DFT results

We ran HSE06 on r2SCAN+rVV10 geometries on a t-Hf0.5Zr0.5O2 (100) slab in vacuum (P42/nmc, 8 cation layers) (indices based on a 3.6 × 3.6 × 5.2 Å unit cell, alternating Hf/Zr layers, 3 NH substituted for O per 37 Å² on each side) (remark: not checked against measurements; the bare film is only metastable; it may have no barrier to the lower form; sensitive to the arrangement of H; only metastable) and found that its change in ionization potential relative to the bare film (from the bulk VBM, averaged over both surfaces) is -1.83 eV.

We ran HSE06 on r2SCAN+rVV10 geometries on a Pca2_1 HfO2 (011) slab in vacuum (8 cation layers) (Ps along c, 1 × (Cl⁻ on the + face, H⁺ on the − face) adsorbed per cell of area 37 Å²) (remark: not checked against measurements; the bare film is only metastable; sensitive to the arrangement of H) and found that its change in ionization potential relative to the bare film (from the bulk VBM, averaged over both surfaces) is 1.23 eV.